{"formula": "amorphous SiO₂ with 4.1 OH/nm²", "case": "reaction O-H* + Zr(NMe2)4 → O-Zr(NMe2)3* + HNMe2 (Zr(NMe2)4 = tetrakis(dimethylamido)zirconium) at a full inhibitor layer of acetic acid (bound by AcOH + OH* → C2H3O2* + H2O; 3.4 per nm²), less one molecule per cell,, supercell area of 1.45 nm²", "xc": "rev-vdW-DF2//r2SCAN+rVV10", "remark": "not checked against measurements; from a constrained structure, not a true saddle; one patch of a glass that a learned potential made; the slab has a lower form", "transition-state energy relative to the separated reactants [eV]": -0.79, "activation barrier from the adsorbed state [eV]": 0.01}